First-principles data

Calculations on ordered Ge₁.₅Si₀.₅C [#194] with PBEsol (remark: doubtful) yield a minimum optical phonon frequency ω_min at the Γ point (imaginary modes negative) of -58.92 1/cm.

With PBE, we obtain for a sheet of tin zinc telluride SnZnTe₂ a minimum optical phonon frequency ω_min at the Γ point (imaginary modes negative) of 27.37 1/cm.